[vdW-DF2] orthorhombic ordered W0.5Mo0.5Te2 [Pmma, no. 51]: volume = 30.3 Å³ per atom
[DFT-r2SCAN] tetragonal TiRuO4 [P-421m, no. 113], neutral V_{Ru}, supercell of 24 atoms (remark: doubtful: the average over energy may be far from the value at the Fermi level itself, and can even change the other way): density of states within about 0.4 eV of the Fermi level = 0.474 states/eV per atom